Computed values

Q: What does HSE give for BaPdSn₃ (Fmm2, orthorhombic)?
A: The volume is 27.2 Å³/atom.